First-principles data

Formula; Method; Remark; Result
C on S's site beside a vacancy of S in the same plane in free-standing monolayer 2H-MoS2; r2SCAN+rVV10; not checked against measurements; formation energy when neutral (from graphite and α-S) 6.89 eV
scandium ad-atom on a single freestanding sheet of 2H-phase WS2; r2SCAN+rVV10; not checked against measurements; neutral formation energy referenced to hcp Sc 2.27 eV
substitutional Ti on the W site next to Se vacancy in freestanding 2H-WSe2 monolayer; rev-vdW-DF2; not checked against measurements; formation energy when neutral (from hcp Ti, bcc W and solid Se) 1.92 eV
S_Se defect in a free-standing 2H-MoSe2 monolayer; HSE06; "a lower bound, as the guest's own compounds aren't counted; not checked against measurements"; "neutral-state formation energy at Mo-rich chemical potentials, with alpha-phase sulfur as the S source -1.46 eV; neutral-state formation energy at Se-rich chemical potentials, with alpha-phase sulfur as the S source -0.30 eV"
Mg_Mo defect in a free-standing 2H-MoTe2 monolayer; rev-vdW-DF2; "a lower bound, as the guest's own compounds aren't counted; not checked against measurements"; "neutral defect formation energy under Mo-rich conditions, with μ_Mg referenced to hcp Mg 2.21 eV; neutral defect formation energy under Te-rich conditions, with μ_Mg referenced to hcp Mg 1.67 eV"
isolated Cu adatom on an unsupported hBN monolayer; rev-vdW-DF2; not checked against measurements; E^f[D^0] with fcc Cu as the Cu reservoir 3.23 eV
Mo on Hf's site in free-standing monolayer 1T-HfS2; HSE06; not checked against measurements; formation energy when neutral (from bcc Mo and hcp Hf) 4.01 eV
Te on Se's site in free-standing monolayer InSe; r2SCAN+rVV10; not checked against measurements; neutral formation energy referenced to solid Te and solid Se 0.50 eV